formula	space group	system	functional	remark	result
Fe5Sb4(110) surface	I4/m	13.1 Å film	DFT (r2SCAN)	doubtful	work function φ 4.56 eV
Cd3Hg2S4Se(100) surface	I-4m2	8.3 Å film	Stillinger-Weber (force field)	-	surface energy σ 0.78 J m⁻²
Ca2CuIrN	P4/mmm	Ru-on-Ir substitution (Ru(Ir)), 1 in 6	DFT (PBEsol)	-	average DOS within approximately ±0.4 eV of the Fermi level 0.380 states/eV per atom
Ag4Se4Ti	I-42m	-	N12-SX	-	computed largest eigenvalue gap in the neighborhood of the Fermi level 1.897 eV; computed gap between the highest occupied and lowest unoccupied levels 1.897 eV